Task: estimate the r2SCAN+rVV10 result for BeN₃Cl (P2/c).
Answer: lowest optical vibration 53 cm⁻¹, highest vibration at Γ, with the longitudinal shift 2447 cm⁻¹, total width of the hyperbolic ranges 423 cm⁻¹ and lowest polar vibration 228 cm⁻¹

Q: What does r2SCAN+rVV10 give for BiTeI (Pnma)?
A: The lowest optical vibration is 19 cm⁻¹ and the highest vibration at Γ, with the longitudinal shift is 153 cm⁻¹.

Task: estimate the r2SCAN+rVV10 result for ordered W₀.₅Mo₀.₅O₃ (Pc).
Answer: lowest optical vibration 58 cm⁻¹ and highest vibration at Γ, with the longitudinal shift 1046 cm⁻¹

Task: estimate the r2SCAN+rVV10 result for Ni₃K₂Te₄ (Fmmm).
Answer: lowest optical vibration 63 cm⁻¹ and highest vibration at Γ, with the longitudinal shift 266 cm⁻¹

Q: What does r²SCAN give for TlKF₂ (P4mm)?
A: The lowest optical vibration is 48 cm⁻¹ and the width of negative permittivity between 30 and 330 cm⁻¹ is 140 cm⁻¹.

Task: estimate the r2SCAN+rVV10 result for TaMgC₂O₅ (C2/m).
Answer: lowest optical vibration 58 cm⁻¹, highest vibration at Γ, with the longitudinal shift 1863 cm⁻¹, total width of the hyperbolic ranges 687 cm⁻¹ and lowest polar vibration 85 cm⁻¹

Task: estimate the r2SCAN+rVV10 result for BeKBr₂Cl (C2/m).
Answer: lowest optical vibration 22 cm⁻¹, highest vibration at Γ, with the longitudinal shift 607 cm⁻¹ and total width of the hyperbolic ranges 154 cm⁻¹

Q: What does r2SCAN+rVV10 give for KF₂ (C2/m)?
A: The lowest optical vibration is 105 cm⁻¹, the highest vibration at Γ, with the longitudinal shift is 598 cm⁻¹ and the total width of the hyperbolic ranges is 312 cm⁻¹.

Task: estimate the r2SCAN+rVV10 result for SnZrRb₂Te₄ (C2/c).
Answer: lowest optical vibration 27 cm⁻¹ and highest vibration at Γ, with the longitudinal shift 204 cm⁻¹

Task: estimate the r2SCAN+rVV10 result for SrS₄O₁₃ (C2/c).
Answer: lowest optical vibration 28 cm⁻¹, highest vibration at Γ, with the longitudinal shift 1437 cm⁻¹, total width of the hyperbolic ranges 457 cm⁻¹ and lowest polar vibration 66 cm⁻¹

Q: What does r2SCAN+rVV10 give for PbGeSe₂ (R3m)?
A: The lowest optical vibration is -10 cm⁻¹ and the highest vibration at Γ, with the longitudinal shift is 177 cm⁻¹.

Task: estimate the r2SCAN+rVV10 result for cubic perovskite CaCsBr₃ (Pm-3m).
Answer: lowest optical vibration 40 cm⁻¹ and top vibration frequency 258 cm⁻¹

Q: What does r2SCAN+rVV10 give for Cd₂RuC₆N₆ (P-31m)?
A: The lowest optical vibration is 70 cm⁻¹, the highest vibration at Γ, with the longitudinal shift is 2168 cm⁻¹, the total width of the hyperbolic ranges is 145 cm⁻¹ and the lowest polar vibration is 105 cm⁻¹.

Q: What does r2SCAN+rVV10 give for monoclinic ZrNa₂Cl₆?
A: The lowest optical vibration is 35 cm⁻¹, the highest vibration at Γ, with the longitudinal shift is 355 cm⁻¹, the total width of the hyperbolic ranges is 97 cm⁻¹ and the lowest polar vibration is 55 cm⁻¹.

Task: estimate the r2SCAN+rVV10 result for Tl2TeBr6 (P4/mnc).
Answer: lowest optical vibration -15 cm⁻¹ and highest vibration at Γ, with the longitudinal shift 217 cm⁻¹

Task: estimate the r2SCAN+rVV10 result for Li2PtSe2 (Cmc21).
Answer: lowest optical vibration 23 cm⁻¹, highest vibration at Γ, with the longitudinal shift 418 cm⁻¹ and total width of the hyperbolic ranges 201 cm⁻¹

Q: What does r²SCAN give for ThC₄ (C2/m)?
A: The lowest optical vibration is 66 cm⁻¹, the highest vibration at Γ, without the longitudinal shift is 1581 cm⁻¹ and the root-mean-square frequency of the vibrations is 806 cm⁻¹.

Task: estimate the r2SCAN+rVV10 result for VNbCaO₆ (Cm).
Answer: lowest optical vibration -83 cm⁻¹ and highest vibration at Γ, with the longitudinal shift 952 cm⁻¹

Q: What does r2SCAN+rVV10 give for Th₂ZnBaN₄ (P-3m1)?
A: The lowest optical vibration is 18 cm⁻¹, the highest vibration at Γ, with the longitudinal shift is 818 cm⁻¹ and the total width of the hyperbolic ranges is 220 cm⁻¹.

Task: estimate the r²SCAN result for Al₁₉Y₂₀B₁₈ (P-3m1).
Answer: lowest optical vibration 32 cm⁻¹, highest vibration at Γ, without the longitudinal shift 713 cm⁻¹ and root-mean-square frequency of the vibrations 344 cm⁻¹

Task: estimate the r2SCAN+rVV10 result for gamma-CuI (F-43m).
Answer: lowest optical vibration 138 cm⁻¹, highest vibration at Γ, with the longitudinal shift 151 cm⁻¹ and frequency of Cu in step with its own copies 116 cm⁻¹

Task: estimate the r2SCAN+rVV10 result for BiAgCs₂Cl₆ double perovskite.
Answer: lowest optical vibration 9 cm⁻¹ and top vibration frequency 286 cm⁻¹

Q: What does r2SCAN+rVV10 give for Pt₂TlSe₃ (P-3m1)?
A: The lowest optical vibration is 54 cm⁻¹, the highest vibration at Γ, with the longitudinal shift is 227 cm⁻¹ and the frequency of Tl in step with its own copies is 63 cm⁻¹.

Task: estimate the r2SCAN+rVV10 result for BaLaAgCl6 (P3).
Answer: lowest optical vibration -2 cm⁻¹ and top vibration frequency 236 cm⁻¹

Q: What does r2SCAN+rVV10 give for beta-Ga₂O₃?
A: The lowest optical vibration is 111 cm⁻¹, the highest vibration at Γ, with the longitudinal shift is 796 cm⁻¹ and the total width of the hyperbolic ranges is 498 cm⁻¹.

Q: What does r2SCAN+rVV10 give for SnNaP (P3m1)?
A: The lowest optical vibration is 109 cm⁻¹, the highest vibration at Γ, with the longitudinal shift is 327 cm⁻¹ and the frequency of Na in step with its own copies is 131 cm⁻¹.

Q: What does r2SCAN+rVV10 give for ScI3Cl2 (C2/m)?
A: The lowest optical vibration is 40 cm⁻¹ and the highest vibration at Γ, with the longitudinal shift is 309 cm⁻¹.

Task: estimate the r2SCAN+rVV10 result for NbO₂Cl (Pnma).
Answer: lowest optical vibration 26 cm⁻¹, highest vibration at Γ, with the longitudinal shift 928 cm⁻¹, total width of the hyperbolic ranges 506 cm⁻¹ and lowest polar vibration 98 cm⁻¹

Task: estimate the r2SCAN+D4 result for ZrCl4 (P2/c).
Answer: lowest optical vibration 42 cm⁻¹, highest vibration at Γ, with the longitudinal shift 433 cm⁻¹, total width of the hyperbolic ranges 159 cm⁻¹ and lowest polar vibration 51 cm⁻¹

Q: What does r2SCAN+rVV10 give for InPb₂LiS₄ (C2/m)?
A: The lowest optical vibration is 52 cm⁻¹ and the highest vibration at Γ, with the longitudinal shift is 291 cm⁻¹.

Q: What does r2SCAN+rVV10 give for K4OBr2 (I4/mmm)?
A: The lowest optical vibration is 53 cm⁻¹, the highest vibration at Γ, with the longitudinal shift is 350 cm⁻¹ and the frequency of K in step with its own copies is 126 cm⁻¹.

Task: estimate the r2SCAN+rVV10 result for BaCs₄I₆ (I4/mmm).
Answer: lowest optical vibration 26 cm⁻¹ and top vibration frequency 102 cm⁻¹